With PBEsol, we obtain for the Si solute atom at the (0001) surface of Ru (P63/mmc) ((01-19) vicinal slab, no reconstruction, alternating A/B steps, avg. terrace width 10.5 Å, step type: B (close-packed, triangular microfacet), coverage: 1 Si per 8.1 Å of step, adatom site: terrace hcp) (remark: converged only to about 0.04 eV) a work-function shift Δφ with respect to the clean surface of -0.03 eV.

With PBEsol, we obtain for the solute Ag on the (110) surface of Mo (Im-3m) (unreconstructed, with the step along [1-11], on the vicinal (5 4 -1) surface with terraces 11.5 Å wide, one Ag per 8.1 Å of step, with Ag in place of a top-layer Mo atom in the terrace's middle) (remark: converged only to about 0.04 eV) a work-function shift Δφ with respect to the clean surface of 0.02 eV.

Calculations on the Al solute atom at the (111) surface of Cu (Fm-3m) (substitutional Al in the Cu edge row of a close-packed step (type B, triangular microfacet), Al–Al spacing 7.6 Å along the step, unreconstructed vicinal (332) with 11.7 Å terraces) with PBEsol (remark: converged only to about 0.04 eV) yield a work-function shift Δφ with respect to the clean surface of 0.04 eV.

Calculations on the solute Cd on the (111) surface of Ni (Fm-3m) (unreconstructed, with the B step (close-packed, with a triangular microfacet), on the vicinal (332) surface with terraces 11.3 Å wide, one Cd per 7.3 Å of step, with Cd in place of a top-layer Ni atom at the step's foot) with PBEsol (remark: converged only to about 0.04 eV) yield a work-function shift Δφ with respect to the clean surface of -0.02 eV.